Simulation summary

- Na2InBiI6 (R3, rhombohedral): B3PW91 calculated E_g (direct) 2.672 eV
- Co2NiGa (P4/mmm, tetragonal), on the lattice of Pt2NiGa: SCAN density of states within about 0.2 eV of the Fermi energy 0.674 states/eV per atom, mean carrier speed at the Fermi energy 2.537 10⁵ m/s, degree of spin polarisation around E_F -51.60 %, largest local spin magnetic moment μ_spin 1.699 Bohr magnetons
- Be2Zn3S5 (R3m, rhombohedral): HSE06 calculated electronic band gap 3.9 eV
- KAg2AuS2 (C2/c, monoclinic): LDA harmonic mean of the directional hole effective masses 0.506 m0
- Ti8LiPdZn2 (I4/mmm, tetragonal): PET-OMAD-S (machine-learned potential) enthalpy of formation -0.2 eV per atom
- GaSb (gallium antimonide) (F-43m, cubic), on the lattice of InSb: r²SCAN transverse elastic wave velocity in the polycrystal 2.298 km/s, Θ_D (elastic) 226.5 K; vs lab value: unstrained GaSb (zincblende, F-43m): Debye temperature = 269 K (calorimetric, low-temperature limit)
- h-tungsten trioxide (P6/mmm, hexagonal), -1% biaxial strain in the (11-20) plane: LAK CBM effective mass 0.30 m0; vs lab value: unstrained WO3 (P21/c): electron mass = 0.9 m_e (298 K, approximate value)
- Co2Pt (Cmcm, orthorhombic), spins 90° spiral: WC largest local spin magnetic moment μ_spin 1.580 Bohr magnetons, energy referenced to the solution from a parallel initial spin alignment 172.1 meV per Co atom